First-principles data

At the RPBE//r²SCAN+rVV10 level, the reaction Zr* + F* + Si(CH3)3(OCH3)(g) → Zr(OCH3)* + SiF(CH3)3(g) at a top Zr atom (originally bonded to 6 F) on amorphous-phase ZrF4 (1.39 nm² cell) (remark: not checked against measurements; one site of one small amorphous model) shows a reaction energy of the ligand's uptake of -0.47 eV.
At the harmonic transition-state theory on r²SCAN+rVV10//rev-vdW-DF2 level, the reaction AlH(CH3)2* → Al(CH3)2* + H* on Al-terminated γ-TiAl(110) precovered with 7.3 Br per nm² (1.37 nm² cell) (remark: the same calculation in rev-vdW-DF2 missed its lab check on clean surfaces' barriers; the layer has a lower arrangement that the search missed; the barrier may be too high, as the path starts above the reactants' lowest state; the saddle has no imaginary mode on a rigid slab; the surface itself rearranges; may include a further rebuilding of the surface; any barrier to entering the layer is left out; the slab's lower magnetic state isn't used) shows a log10 of the reaction probability per collision from the gas (300 °C, if the layer doesn't block it) of -0.1.
At the DFT (r2SCAN) level, Zn diffusion by exchange with a vacancy in hexagonal ZrB2 (space group P6/mmm) (on Zr's site, paired with a vacancy of Zr) shows a Bader charge of Zn (in the lowest state) of 0.67 e, a magnetic moment of Zn (in the lowest state) of 0 μB, a relaxation volume (in the lowest state) of -4.3 Å³, a shortest Zn-B distance (in the lowest state) of 2.18 Å and a shortest Zn-Zr distance (in the lowest state) of 2.83 Å.
According to DD-PBE0 on HSE06 geometries, a Tc substitutional on Ge in rutile GeO2 (charge +2, spin 1/2, about D2h symmetry, nucleus: Ge with 6 O at 1.85 to 1.99 Å, 3.5 Å from the atom with the most spin, mean of 4 alike) has a net spin on the atom (in its Voronoi cell) of 0.004 electrons.
According to RPBE on rescaled PBEsol geometries, adsorbed atomic H on the (110) surface of RuAl (space group Pm-3m) (unreconstructed, with the step along [1-11], on the vicinal (5 4 -1) surface with terraces 10.9 Å wide, one H per 10.3 Å of step, with H at the step, bonded to 1 Ru of the step's foot and 1 Ru of the step's edge) (remark: not checked against measurements) has an energy relative to its best terrace site of 0.13 eV.
According to rev-vdW-DF2, Rh(cyclo[CCHCHCHCH])(cod) adsorbed on Rh(100) (cod: 1,5-cyclooctadiene) (remark: an adsorbate's ring lies on the surface, and has nearly left its metal) has a shortest bond from adsorbate Rh to surface Rh of 2.62 Å, a shortest bond from adsorbate C to surface Rh of 2.04 Å, a shortest bond from adsorbate H to surface Rh of 1.94 Å, a longest Rh-C bond length within the adsorbate of 2.33 Å, a longest C-C bond length within the adsorbate of 1.54 Å and a C-H bond length within the adsorbate of 1.17 Å.
According to r²SCAN+rVV10, an O atom (bonded to H and P; donating an H bond to O; O-P 1.57 Å) of intact adsorbed BuPO3H2 on hydroxylated anatase TiO2 (001) facet with 4.7 singly coordinated OH groups per nm² (coverage 0.78 per nm²) (remark: the real surface's full reconstruction is left out) has a bond length O-H of 0.99 Å, a hydrogen-bond length from H to its acceptor (donated to O) of 1.70 Å and a height above the adsorbate-free surface's top heavy atom of 1.3 Å.
According to HSE06-D3(BJ)//r²SCAN+rVV10, the etch step (*Ge)GeHF2 + HCl(g) → *GeH + GeHClF2(g) (HCl breaking the last Ge-Ge back bond) on H/Ge(111) at a coverage of one H on every top-layer Ge atom (1.25 nm² cell) (remark: not checked against measurements) has an adsorption energy before reaction (negative if bound) of -0.29 eV, a reaction energy (from the separated reactants to the separated products) of 0.12 eV, a reaction energy (from the separated reactants to the adsorbed products, before desorption) of -0.13 eV and a desorption energy of the gaseous product of 0.25 eV.